At the WC level, In5Ag8Ni [Amm2, #38] (ε_biax = -1.5% in the (001) plane) shows a calculated bandgap of 0.00 eV.
At the DFT-LDA level, Ba2CoKN [P4/mmm] shows a volume per atom of 24.4 Å3/atom.
According to HSE, Ir7Ru [Fm-3m, #225] has a calculated bandgap of 0.00 eV.
According to r²SCAN, TiP [Fm-3m] has a mass density of 4.229 g/cc, a ⟨d_NN⟩ of 2.492 Å, a lattice parameter a of 4.985 Å and a mean Ti-site bond distance (CN = 6) of 2.492 Å. As measured, TiP (P63/mmc) has a density of 4.08 g/cm³ (crystal or theoretical maximum density).